{"compound": "Al-decorated Σ3(110) twist GB in bcc-Mo", "system": "substitutional at Mo site, 2.37 solute atoms/nm²", "method": "PBEsol + Landauer transport", "remark": "the same calculation in r2SCAN missed its lab check on pure metals' clean boundaries; the solute hardly binds there; the solute's site lies off the boundary plane; may not be converged", "additional specific resistance due to the solute [fΩ m²]": 0.164, "resistance–area product (RA) [fΩ m²]": 0.905, "⟨R⟩, average electron reflection probability [%]": 52.0, "ballistic Landauer conductance per unit area [×10¹⁵ S/m²]": 0.5748}
{"compound": "Zn segregated to the Σ11 (113)[1-10] symmetric tilt GB in face-centred cubic Cu", "system": "substitutional at Cu site, 4.72 solute atoms/nm²", "method": "LAK + Landauer transport", "remark": "the same calculation in r2SCAN missed its lab check on pure metals' clean boundaries; may not be converged", "additional specific resistance due to the solute [fΩ m²]": 0.0331, "resistance–area product (RA) [fΩ m²]": 0.100, "⟨R⟩, average electron reflection probability [%]": 10.2, "ballistic Landauer conductance per unit area [×10¹⁵ S/m²]": 1.017}